| Formula | System | Functional | Remark | Result |
|---|---|---|---|---|
| Si dangling bond (backed by two Si and one O) near the interface of SiO2 on Si(001) under 1.5% biaxial tension | depth in Si = 0.8 Å, relative to interface 2 | TASK | one site in one model; the same calculation in HSE06 failed its lab check | effective correlation energy U (charge 0) 0.99 eV |
| O interstitial in low-density amorphous InGaZnO₄ (5.53 g/cm³) | site whose q = 0 relaxed structure is a peroxide, In–O distances 2.29 and 2.29 Å to one O and 2.12, 2.22 and 2.31 Å to its partner | HISS | a learned potential made the glass; not checked against measurements, and a related check on crystals missed; a single hole may be bound too weakly; one site in one model | effective correlation energy U -0.36 eV |
| V_N near the interfaces of Si₃N₄ on polar-terminated Al₀.₂₅Ga₀.₇₅N | depth 0.8 Å in Al₀.₂₅Ga₀.₇₅N, interface 2 = N-polar (0001̄) Al₀.₂₅Ga₀.₇₅N meeting Si₃N₄, 3 Ga + 1 Si nearest neighbours | DFT-r2SCAN | one site in one model; not converged with the cell's size; the same calculation in HSE06 missed its lab check | effective correlation energy U (charge -2) 0.25 eV |
| near-interface H interstitial at coherently strained Al₀.₂₅Ga₀.₇₅As on GaAs(001) | 5.6 Å into the Al0.25Ga0.75As from interface 1, bonded to 1 As + 1 Ga at charge +1, bonded to 1 Al at charge -1 | HISS | one site in one model; the same calculation in HSE06 missed its lab check | effective correlation energy U (charge 0) -0.97 eV |
| interstitial O in amorphous In-Zn oxide (In:Zn = 1:2) | at a site where it rests at charge 0 as a peroxide ion, with O bonded to Zn at 1.97 Å, In at 2.09 Å, and O bonded to Zn at 2.06 Å, Zn at 2.12 Å, Zn at 2.18 Å | HSE06 (relaxed in HSE06) | a learned potential made the glass; not checked against measurements, and a related check on crystals missed; one site in one model; a lower form of another sort isn't counted | effective correlation energy U -0.61 eV |
| an N vacancy near the interface of pseudomorphic Al0.25Ga0.75N on GaN(0001) | 1.6 Å into the Al0.25Ga0.75N from interface 2, the N face, (000-1), of GaN against Al0.25Ga0.75N, at a site bonded to 1 Al + 3 Ga | HISS | one site in one model; the same calculation in HSE06 missed its lab check | effective correlation energy U (charge +2) -0.06 eV; effective correlation energy U (charge +1) 2.78 eV; effective correlation energy U (charge 0) 0.17 eV |
| an O vacancy near the interface of Al2O3 on GaN(0001) | 1.7 Å into the amorphous Al2O3 from interface 2, the N face, (000-1), of GaN against Al2O3, at a site bonded to 3 Al | HISS | one site in one model; the defect moves or rebonds away from this site; a lower structure may be missing; the same calculation in HSE06 missed its lab check | effective correlation energy U (charge +1) -0.80 eV |
| O-vacancy defect near the SiO₂–4H-SiC(11̄00) interface | 2-coordinated site (all Si) in amorphous SiO₂, 3.2 Å away from interface 2 | DFT-r2SCAN | one site in one model; not converged with the cell's size; the same calculation in HSE06 missed its lab check | effective correlation energy U (charge +1) -0.98 eV |